DFT results

Q: What does r2SCAN+U+rVV10 give for CoCl2·H2O (Pna21)?
A: The EFG tensor eigenvalue V_zz for Co is -8.38 ×10²¹ V/m², the (V_xx − V_yy)/V_zz at the Co site is 0.69, the absolute value of the nuclear quadrupole coupling constant of cobalt is 85.1 MHz, the highest Co NQR frequency is 17.3 MHz, the EFG tensor eigenvalue V_zz for O is -15.9 ×10²¹ V/m² and the (V_xx − V_yy)/V_zz at the O site is 0.57.

Q: What does r2SCAN give for Mg4RhGa (I4/mcm)?
A: The EFG tensor eigenvalue V_zz for Ga is -6.53 ×10²¹ V/m², the (V_xx − V_yy)/V_zz at the Ga site is 0.00, the absolute value of the nuclear quadrupole coupling constant of gallium is 27.0 MHz and the highest Ga NQR frequency is 13.5 MHz.

Task: estimate the r2SCAN result for SrGa2SnO6 (R-3).
Answer: EFG tensor eigenvalue V_zz for Sr -11.8 ×10²¹ V/m², (V_xx − V_yy)/V_zz at the Sr site 0.00, absolute value of the nuclear quadrupole coupling constant of strontium 86.8 MHz, highest Sr NQR frequency 14.5 MHz, EFG tensor eigenvalue V_zz for Ga 4.44 ×10²¹ V/m² and (V_xx − V_yy)/V_zz at the Ga site 0.00

Q: What does r2SCAN+rVV10 give for CsTmZnTe3 (Cmcm)?
A: The EFG tensor eigenvalue V_zz for Cs is 4.05 ×10²¹ V/m², the (V_xx − V_yy)/V_zz at the Cs site is 0.34, the absolute value of the nuclear quadrupole coupling constant of cesium is 0.336 MHz, the highest Cs NQR frequency is 0.071 MHz, the EFG tensor eigenvalue V_zz for Zn is -2.60 ×10²¹ V/m² and the (V_xx − V_yy)/V_zz at the Zn site is 0.58.

Q: What does r2SCAN give for WMoGe4 (P4/mmm)?
A: The EFG tensor eigenvalue V_zz for W is -7.19 ×10²¹ V/m², the (V_xx − V_yy)/V_zz at the W site is 0.00, the EFG tensor eigenvalue V_zz for Mo is -2.76 ×10²¹ V/m², the (V_xx − V_yy)/V_zz at the Mo site is 0.00, the absolute value of the nuclear quadrupole coupling constant of molybdenum is 1.47 MHz and the highest Mo NQR frequency is 0.441 MHz.

Q: What does r2SCAN+rVV10 give for La2AlSb4 (P-4m2)?
A: The EFG tensor eigenvalue V_zz for La is -4.39 ×10²¹ V/m², the (V_xx − V_yy)/V_zz at the La site is 0.45, the absolute value of the nuclear quadrupole coupling constant of lanthanum is 21.8 MHz, the highest La NQR frequency is 4.58 MHz, the EFG tensor eigenvalue V_zz for Al is -0.19 ×10²¹ V/m² and the (V_xx − V_yy)/V_zz at the Al site is 0.00.

Task: estimate the r2SCAN+rVV10 result for La3AgO (Pnma).
Answer: EFG tensor eigenvalue V_zz for Ag 4.61 ×10²¹ V/m², (V_xx − V_yy)/V_zz at the Ag site 0.85, EFG tensor eigenvalue V_zz for O 0.83 ×10²¹ V/m², (V_xx − V_yy)/V_zz at the O site 0.58, absolute value of the nuclear quadrupole coupling constant of oxygen 0.513 MHz and highest O NQR frequency 0.146 MHz

Task: estimate the r2SCAN result for AcPuN2Br (P21/m).
Answer: EFG tensor eigenvalue V_zz for Ac 17.8 ×10²¹ V/m², (V_xx − V_yy)/V_zz at the Ac site 0.82, EFG tensor eigenvalue V_zz for Br 3.63 ×10²¹ V/m², (V_xx − V_yy)/V_zz at the Br site 0.76, absolute value of the nuclear quadrupole coupling constant of bromine 27.1 MHz and highest Br NQR frequency 14.8 MHz

Task: estimate the r2SCAN+U result for FeGeIrO6 (P-31c).
Answer: EFG tensor eigenvalue V_zz for O -8.55 ×10²¹ V/m², (V_xx − V_yy)/V_zz at the O site 0.27, absolute value of the nuclear quadrupole coupling constant of oxygen 5.29 MHz and highest O NQR frequency 1.57 MHz

Task: estimate the r2SCAN+rVV10 result for SrLaI2Br2 (C2/c).
Answer: EFG tensor eigenvalue V_zz for Sr -1.73 ×10²¹ V/m², (V_xx − V_yy)/V_zz at the Sr site 0.47, absolute value of the nuclear quadrupole coupling constant of strontium 12.8 MHz, highest Sr NQR frequency 2.09 MHz, EFG tensor eigenvalue V_zz for La -8.14 ×10²¹ V/m² and (V_xx − V_yy)/V_zz at the La site 0.39

Task: estimate the r2SCAN result for kieserite (MgSO4·H2O).
Answer: EFG tensor eigenvalue V_zz for Mg 1.06 ×10²¹ V/m², (V_xx − V_yy)/V_zz at the Mg site 0.26, absolute value of the nuclear quadrupole coupling constant of magnesium 5.10 MHz, highest Mg NQR frequency 1.51 MHz, EFG tensor eigenvalue V_zz for H 3.14 ×10²¹ V/m² and (V_xx − V_yy)/V_zz at the H site 0.08

Task: estimate the r2SCAN result for Ca2MgNi4P3 (P-4m2).
Answer: EFG tensor eigenvalue V_zz for Ca 1.55 ×10²¹ V/m², (V_xx − V_yy)/V_zz at the Ca site 0.58, absolute value of the nuclear quadrupole coupling constant of calcium 1.53 MHz, highest Ca NQR frequency 0.316 MHz and EFG tensor eigenvalue V_zz for Mg -0.02 ×10²¹ V/m²

Task: estimate the r2SCAN result for LiCeGe2 (Pnma).
Answer: EFG tensor eigenvalue V_zz for Li -0.03 ×10²¹ V/m²

Task: estimate the r2SCAN+rVV10 result for La4Bi2SbP (P2/m).
Answer: EFG tensor eigenvalue V_zz for Sb -0.96 ×10²¹ V/m², (V_xx − V_yy)/V_zz at the Sb site 0.65, absolute value of the nuclear quadrupole coupling constant of antimony 12.7 MHz, highest Sb NQR frequency 3.55 MHz, EFG tensor eigenvalue V_zz for P -0.35 ×10²¹ V/m² and (V_xx − V_yy)/V_zz at the P site 0.77

Q: What does r2SCAN give for Ti4InC2S (P-6m2)?
A: The EFG tensor eigenvalue V_zz for S is 2.49 ×10²¹ V/m², the (V_xx − V_yy)/V_zz at the S site is 0.00, the absolute value of the nuclear quadrupole coupling constant of sulfur is 4.17 MHz and the highest S NQR frequency is 2.09 MHz.

Task: estimate the r2SCAN result for MgPdAg (P63/mmc).
Answer: EFG tensor eigenvalue V_zz for Mg 0.45 ×10²¹ V/m², (V_xx − V_yy)/V_zz at the Mg site 0.00, absolute value of the nuclear quadrupole coupling constant of magnesium 2.17 MHz, highest Mg NQR frequency 0.652 MHz, EFG tensor eigenvalue V_zz for Pd 2.27 ×10²¹ V/m² and (V_xx − V_yy)/V_zz at the Pd site 0.00

Task: estimate the r2SCAN result for Y2CoB10 (Pbam).
Answer: EFG tensor eigenvalue V_zz for Y 2.30 ×10²¹ V/m², (V_xx − V_yy)/V_zz at the Y site 0.21, EFG tensor eigenvalue V_zz for Co 5.06 ×10²¹ V/m², (V_xx − V_yy)/V_zz at the Co site 0.30, absolute value of the nuclear quadrupole coupling constant of cobalt 51.4 MHz and highest Co NQR frequency 10.9 MHz

Q: What does r2SCAN give for Mg3PtBi (P21/m)?
A: The EFG tensor eigenvalue V_zz for Bi is 34.9 ×10²¹ V/m², the (V_xx − V_yy)/V_zz at the Bi site is 0.48, the absolute value of the nuclear quadrupole coupling constant of bismuth is 356 MHz and the highest Bi NQR frequency is 58.2 MHz.

Q: What does r2SCAN+U give for AgNiAlF6 (P-31c)?
A: The EFG tensor eigenvalue V_zz for Ag is -2.48 ×10²¹ V/m², the (V_xx − V_yy)/V_zz at the Ag site is 0.00, the EFG tensor eigenvalue V_zz for Ni is 0.73 ×10²¹ V/m², the (V_xx − V_yy)/V_zz at the Ni site is 0.00, the absolute value of the nuclear quadrupole coupling constant of nickel is 2.86 MHz and the highest Ni NQR frequency is 1.43 MHz.

Task: estimate the r2SCAN+rVV10 result for CsKGeTeS2 (C2/m).
Answer: EFG tensor eigenvalue V_zz for Cs 3.32 ×10²¹ V/m², (V_xx − V_yy)/V_zz at the Cs site 0.46, absolute value of the nuclear quadrupole coupling constant of cesium 0.275 MHz, highest Cs NQR frequency 0.058 MHz, EFG tensor eigenvalue V_zz for K 1.12 ×10²¹ V/m² and (V_xx − V_yy)/V_zz at the K site 0.62

Task: estimate the r2SCAN+rVV10 result for C7H5NO5Pb (P21/c).
Answer: EFG tensor eigenvalue V_zz for N -7.37 ×10²¹ V/m², (V_xx − V_yy)/V_zz at the N site 0.20, absolute value of the nuclear quadrupole coupling constant of nitrogen 3.64 MHz, highest N NQR frequency 2.92 MHz, EFG tensor eigenvalue V_zz for Pb 17.4 ×10²¹ V/m² and (V_xx − V_yy)/V_zz at the Pb site 0.87

Task: estimate the r2SCAN+U result for CrSO4·3H2O (Cc).
Answer: EFG tensor eigenvalue V_zz for Cr -4.23 ×10²¹ V/m², (V_xx − V_yy)/V_zz at the Cr site 0.18, absolute value of the nuclear quadrupole coupling constant of chromium 15.3 MHz, highest Cr NQR frequency 7.72 MHz, EFG tensor eigenvalue V_zz for S 1.60 ×10²¹ V/m² and (V_xx − V_yy)/V_zz at the S site 0.09

Q: What does r2SCAN give for ZrPtSb (Pnma)?
A: The EFG tensor eigenvalue V_zz for Zr is 3.59 ×10²¹ V/m², the (V_xx − V_yy)/V_zz at the Zr site is 0.73, the absolute value of the nuclear quadrupole coupling constant of zirconium is 15.3 MHz, the highest Zr NQR frequency is 4.23 MHz, the EFG tensor eigenvalue V_zz for Sb is 11.6 ×10²¹ V/m² and the (V_xx − V_yy)/V_zz at the Sb site is 0.27.

Task: estimate the r2SCAN result for LaYO2(O2) (Cm).
Answer: EFG tensor eigenvalue V_zz for La 4.36 ×10²¹ V/m², (V_xx − V_yy)/V_zz at the La site 0.51, absolute value of the nuclear quadrupole coupling constant of lanthanum 21.7 MHz, highest La NQR frequency 4.53 MHz, EFG tensor eigenvalue V_zz for Y 2.68 ×10²¹ V/m² and (V_xx − V_yy)/V_zz at the Y site 0.05